Within DFT (r2SCAN), the (110) surface of Mg3Nb2O8 (C2/c) is found to have an ionization energy of 7.29 eV.
Within DFT (r2SCAN), the (100) surface of ZrTaN3 (Pnma) is found to have an ionization energy of 5.67 eV.
The (010) surface of M-samarium tantalate was studied in DFT (r2SCAN) (remark: 4f levels left out), where its ionization energy equals 7.59 eV.
Within DFT (r2SCAN), the (121) surface of CaHoGaO4 (Pnma) (remark: 4f levels left out) is found to have an ionization energy of 5.89 eV.